| Formula | Symmetry | Method | Remark | V/N [Å^3/atom] |
|---|---|---|---|---|
| BaPtCdGa2 | #119 | vdW-DF2 | doubtful: it relaxed to a cell whose proportions differ from the given one's by over 8% | 26.6 |
| Rb2ScSbTe4 | #10 | HSE06 | - | 35.8 |
| Sn3SeTe2 | #139 | r2SCAN | - | 30.7 |
| PbZnSe2 | #59 | r²SCAN+rVV10 | - | 27.0 |
| Sc5FePd4 | #123 | r²SCAN+rVV10 | - | 17.0 |
| V2Ir5Mn | #38 | PBEsol | - | 13.3 |
| CS2 (carbon disulfide) | #136 | r²SCAN+D3(BJ) | - | 26.9 |
| CsRbCu6Se4 | Cm | r2SCAN | - | 21.2 |